Calculated properties

crystal	space group	theory	result	experiment
Mg23SnW7MoO48	#1	r2SCANh	ρ 5.75 g/cm³	-
ordered GaSb0.75As0.25	#121	r2SCAN+rVV10	ρ 5.56 g/cm³; signed distance to the hull of all other phases (positive above) 15 meV/atom; crystal binding energy relative to isolated atoms 3.20 eV atom⁻¹	-
Ca5Ta4O15	#150	r2SCAN	ρ 6.44 g/cm³; signed distance to the hull of all other phases (positive above) 22 meV/atom; crystal binding energy relative to isolated atoms 6.85 eV atom⁻¹	-
SrRh2Bi2	#129	r2SCAN+rVV10	ρ 9.94 g/cm³; signed distance to the hull of all other phases (positive above) 22 meV/atom; crystal binding energy relative to isolated atoms 4.21 eV atom⁻¹; D(E_F) 0.54 per eV per atom	-
CsTa3Si6N12	#189	r2SCAN	ρ 5.84 g/cm³; signed distance to the hull of all other phases (positive above) 45 meV/atom; crystal binding energy relative to isolated atoms 6.22 eV atom⁻¹; D(E_F) 0.17 per eV per atom	-
La2GaAl3	P-6m2	r2SCAN	ρ 4.69 g/cm³; signed distance to the hull of all other phases (positive above) 18 meV/atom; crystal binding energy relative to isolated atoms 4.18 eV atom⁻¹; D(E_F) 0.52 per eV per atom	-
Ba3O(TeO3)2	#13	r2SCAN	ρ 5.25 g/cm³; signed distance to the hull of all other phases (positive above) 81 meV/atom; crystal binding energy relative to isolated atoms 4.73 eV atom⁻¹	-
W2N	#194	r2SCAN	ρ 17.38 g/cm³; signed distance to the hull of all other phases (positive above) 73 meV/atom; D(E_F) 0.53 per eV per atom	W2N (cubic, Fm-3m): density = 17.7 g/cm³